DFT results

According to r2SCAN+D4, ZnAl2Sb2I2 (No. 115) has a volume of 32.9 Å³ per atom.